## Ru(0001) with a (2×2) overlayer of 0.25 ML O in hcp hollow sites, tricarbonyl(trimethylenemethane)ruthenium adsorbed on a full inhibitor layer of (dimethylamino)trimethylsilane (bound by SiMe3(NMe2) → SiC3H9* + C2H6N*; 1.1 per nm²), less one molecule per cell,, 1.76 nm² periodic slab model
r2SCAN+rVV10 results
d(C_ads–Ru_surf), shortest: 2.20 Å
precursor Ru height relative to the top of the undisturbed layer (highest heavy atom): -1.3 Å
net Bader charge of the adsorbed molecule: -0.99 e